Task: estimate the r2SCANh result for Ba2CaPoO6 (R-3).
Answer: calculated bandgap energy 3.3 eV

Task: estimate the PBE result for MnGeAs2 (I-42d).
Answer: volume 24 Å3/atom